First-principles data

| Crystal | System | Functional | Remark | ω_harm (intensity-weighted mean) [cm^-1] | Harmonic wavenumber with deuterium substituted for hydrogen [cm^-1] |
|---|---|---|---|---|---|
| α-cristobalite SiO2(101) with 4.9 single silanols per nm² | band of the bend of CH bonded to two C and Hf (the 5th highest in wavenumber of 6 such; 4 modes per cell) at the reacting site before the step O-Hf(C5H5)2Cl* + H2O → O-Hf(C5H5)2(OH)* + HCl (earlier: HfCp2Cl2 binds at O-H and loses Cl as HCl), 1.6 nm² cell | r²SCAN+rVV10 | such values missed their lab check in r2SCAN+rVV10 | 925 | 746 |